Simulation summary

formula  system  method  remark  ¹⁷O quadrupolar coupling constant C_Q [MHz]
InGaZnO4 quenched into the amorphous state at 270 K ps⁻¹  O atom (bonded to 2 In and 1 Ga; 3.04 Å from the defect) at interstitial H (charge -1; as a hydroxyl; nearest metals Ga at 2.3 Å, Ga at 2.8 Å, In at 3.3 Å, In at 3.3 Å and In at 3.6 Å)  HSE06 on r2SCAN geometries  such values missed their lab check; a learned potential made the glass; metals trap two of the electrons, and in HSE06 such forms are almost never as stable as charge +1  4.89